DFT results

B3 MgO
functional: PBEsol
static k value: 5.9
experiment: MgO (rocksalt, Fm-3m): static permittivity = 9.83 (300 K)